Computed values

1. AlVC₂ in R3m: revPBE computed band gap 0.82 eV